Simulation summary

BaHfTi2O7 (Imma, No. 74) | LDA | formation energy -3.4 eV/atom
ZrCoSi2 (Pmn21) | PBE | formation energy -0.7 eV/atom
SrCaFeTaO6 (F-43m, No. 216) | PBEsol | formation energy -2.6 eV/atom
NaYVO4 (Pbcm, No. 57) | PBE+U | formation energy -3.0 eV/atom
TaRuAgCo (Pmmm, No. 47) | LDA | formation energy 0.0 eV/atom
KLiSb2F12 (R-3m, No. 166) | PBEsol | formation energy -2.6 eV/atom
Nb4ZrN5 (R-3m) | r2SCAN (remark: doubtful: it includes the strain energy of another functional's geometry) | formation energy -1.3 eV/atom
AgBiO2 (P4mm, No. 99) | PBE | formation energy -0.6 eV/atom
TaRuCoAl (P4mm, No. 99) | LDA | formation energy -0.5 eV/atom
Sc3InGaN5 (Cm) | revPBE (remark: doubtful: it includes the strain energy of another functional's geometry) | formation energy -0.9 eV/atom
K2WF4Cl2 (P4/mmm, No. 123) | PBE | formation energy -1.8 eV/atom
Re3MoO12 (Im-3m) | PBE (remark: doubtful) | formation energy -1.7 eV/atom